At the r2SCAN+rVV10 level, a-SiAlOxNy (Si:Al = 95:5, O:N = 63:37) (remark: a learned potential made the glass) shows a density of 2.523 g/cm^3, an elastic modulus of 117 GPa, an average cation coordination of 3.96, a bond length averaged over all bonds of 1.680 angstrom and a formation energy of -2.14 eV/atom.